formula  space group  case  functional  d<sub>min</sub>(Zn–F), q = 0 [angstrom]
rutile MgF2  P42/mnm  interstitial Zn  HSE06  2.28